r²SCAN gives CrB-type nickel monoboride a density of states N(E) averaged over approximately E_F ± 0.4 eV of 0.288 states/eV per atom. PBE+D3(BJ) predicts that an ultrathin sheet of BiSbSeTe₂ (#6) (1 layer) has a cleavage energy E_cl of 0.46 J/m2. revPBE predicts that the (0001) facet of HfZr₃ (#194) (7.6 Å film) (remark: doubtful: it includes the strain energy of another functional's geometry) has a surface formation energy of 1.57 J/m2. PBE predicts that Zn substituting for Al (11-fold site) in delta-Al3Ni2 (P-3m1) (1 in 18) has a density of states N(E) averaged over approximately E_F ± 0.4 eV of 0.316 states/eV per atom. PBE gives Hf2Zr2Si4SeS3 (I4mm) (remark: doubtful) a shear modulus (VRH average) of 49.74 GPa, a Young's modulus (Voigt–Reuss–Hill average) of 122.7 GPa, a Poisson's ratio (Voigt–Reuss–Hill average) of 0.234, a longitudinal wave velocity of the polycrystalline aggregate of 4.665 km/s, a transverse acoustic velocity v_T in polycrystalline form of 2.750 km/s and a θ_D^el of 350.1 K. PBE gives YScN2 (P4/mmm) an average volume per atom of 13.2 A^3/atom. r²SCAN gives the (001) facet of WGeSi (#63) (9.3 Å film) a density of states N(E) averaged over approximately E_F ± 0.2 eV of 0.564 states/eV per atom. PBE+D3(BJ) predicts that an ultrathin sheet of Hf₃Se₅Te (#8) (1 layer) has an average nearest-neighbor distance of 2.688 Å, a thickness between the outermost atoms of 3.479 Å, a unit cell dimension a of 3.759 Å and a b-axis lattice constant of 19.54 Å. PBE predicts that the (100) facet of Zr₄PtZn (#12) (10.7 Å film) has a density of states N(E) averaged over approximately E_F ± 0.2 eV of 1.126 states/eV per atom. PET-OMat-S+D3(BJ) (machine-learned potential) gives an ultrathin sheet of 3R-molybdenum disulphide (#160) (1 layer) a cleavage energy E_cl of 0.48 J/m2. PBE gives the (001) facet of PdSn₄ (#68) (9.8 Å film) a density of states N(E) averaged over approximately E_F ± 0.2 eV of 0.598 states/eV per atom. PBE gives CaMgCdS3 (P-62m) a CBM effective mass of 0.26 mₑ.